First-principles data

anatase (titanium dioxide), interstitial O | r2SCAN, against HSE06's band edges | defect's donor level, below the conduction-band bottom 2.57 eV | defect's acceptor level, above the valence-band top 2.71 eV | defect's deepest level, from the nearer band edge 1.06 eV
LaPd$_2$Ga$_2$ (112) surface [No. 129] | r2SCAN | adsorption energy of whole H2S in r2SCAN -0.69 eV
In$_2$GeSe [No. 122] | r2SCAN+rVV10 | calculated band gap 0.2 eV
chalcopyrite cadmium silicon arsenide (103) surface [No. 122] | r2SCAN | surface energy 0.8 J/m2
cobalt mercury selenocyanate [No. 82] | r2SCAN+rVV10 | formation energy 0.3 eV/atom
Ba$_2$ZnAs$_2$ [No. 72] | PBEsol | formation energy -1.0 eV/atom
Sc$_7$WB$_{24}$O$_{48}$ [No. 1] | r2SCAN | bulk modulus 44 GPa
Mg6Ag3Cd [P21/m], (113) surface | r2SCAN | surface energy 0.8 J/m2